Simulation summary

Within DFT-r2SCAN, the Cd<sub>3</sub>STe<sub>2</sub> (11-20) surface (P3m1, trigonal) (thickness t = 8.9 Å) is found to have a surface energy σ of 0.24 J/m².
Within DFT-HSE06, ScPdGa (Pnma) is found to have a calculated energy band gap of 0.00 eV.